Formula  Symmetry  Theory  Remark  Result
Zr3TiCo4Sb4  P-43m  LAK  doubtful: it includes the strain energy of another functional's geometry  enthalpy of mixing ΔH_mix from the F-43m end members TiCoSb and ZrCoSb 13.24 meV/atom
Hf2TaNbC4  C2/m  r2SCAN+rVV10  -  electronic DOS in a window of about ±0.4 eV centered on the Fermi energy 0.276 states/eV per atom